Computed values

Q: What does DFT-PBEsol give for YGaSe3 (Pnma)?
A: The cell volume per atom is 22 Å³/atom.

Q: What does SCAN+rVV10 give for HfAgBaNaS₄ (#82)?
A: The cell volume per atom is 25 Å³/atom.

Task: estimate the DFT-PBEsol result for Cu₇ScO₁₂ (#204) (+3% equibiaxial strain in (110)).
Answer: cell volume per atom 10 Å³/atom

Q: What does r2SCAN+rVV10 give for MgPbSe₂ (#38)?
A: The cell volume per atom is 26 Å³/atom.

Q: What does PET-OMat-S (machine-learned potential) give for TiNbNi2Cd2 (P-3m1)?
A: The heat of formation is 0.0 eV/atom.

Q: What does DFT (LDA) give for Rh₂YP₂ (#129) (uniaxial strain ε = +1% along [001])?
A: The average DOS within approximately ±0.2 eV of the Fermi level is 0.488 states/eV per atom.

Task: estimate the DFT-PBEsol result for BiCdIn₃ (#11) (remark: doubtful).
Answer: average DOS within approximately ±0.2 eV of the Fermi level 0.439 states/eV per atom

Task: estimate the MACE-MPA-0 (machine-learned potential) result for Ag3Rh3Cu6Al4 (Cm).
Answer: heat of formation -0.3 eV/atom

Task: estimate the DFT-r2SCAN result for La₂AsBi (#123).
Answer: K0 59 GPa

Q: What does DFT (LDA) give for AgH4WNTe4 (I-4)?
A: The electron effective mass m* is 2.39 m_e.

Q: What does PBE0 give for Zn₄Cd₂Mg₆Te₃S₉ (#6)?
A: The calculated lowest direct band-gap energy E_dir is 2.119 eV and the median optical transition energy is 7.464 eV.

Task: estimate the rev-vdW-DF2 result for ordered BCl₁.₅I₁.₅ (#174) (remark: doubtful).
Answer: directional harmonic mean hole mass ⟨1/mh*⟩⁻¹ 1.833 m_e